Simulation summary

PW91 run on ordered Ge0.25Si0.75C (Cm, no. 8) finished: effective mass of electrons = 0.36 mₑ
PBE run on ordered Mg0.5Zn0.5SiO3 (C2/c, no. 15), +2.25% shear strain between [100] and [010] finished: effective mass of electrons = 0.47 mₑ
WC run on AlNbC2 (P63mc, no. 186) finished: effective mass of electrons = 0.49 mₑ
PBE run on ordered W0.25Mo0.75SeTe (Pm, no. 6) finished: effective mass of electrons = 0.57 mₑ
PBEsol run on NaIO2F2 (Cmcm, no. 63) (remark: doubtful) finished: effective mass of electrons = 1.80 mₑ
PBEsol run on Mg2TlAlCl8 (Cmmm) finished: effective mass of electrons = 0.65 mₑ
PBEsol run on CuGaCl4 (Cmmm, no. 65), at 2 GPa (remark: doubtful: the gap is so narrow that the bands may be inverted) finished: effective mass of electrons = 0.48 mₑ
r2SCAN+SOC run on Ge2C3 (R-3m, no. 166) finished: effective mass of electrons = 0.18 mₑ
PBEsol run on Na2CO3 (C2/m) finished: effective mass of electrons = 0.62 mₑ
r2SCAN run on ZrPtS2Se2 (P2/m) (remark: doubtful) finished: effective mass of electrons = 0.46 mₑ
PBEsol run on MgCd2Se3 (P21, no. 4), +1% uniaxial strain along [010], other dimensions held (remark: doubtful: it relaxed to a cell whose proportions differ from the given one's by over 8%) finished: effective mass of electrons = 0.11 mₑ
PBEsol run on KLaHf2O6 (Pmm2, no. 25) finished: effective mass of electrons = 0.63 mₑ